DFT results

1. cubic ordered ZnSe0.75S0.25 (space group P-43m): GGA-PBE calculated band gap 1.5 eV
2. SnSiGe2 (space group Pmm2), at 4 GPa: GFN1-xTB (tight binding) (remark: without LO-TO splitting) top zone-centre optical mode 369 cm-1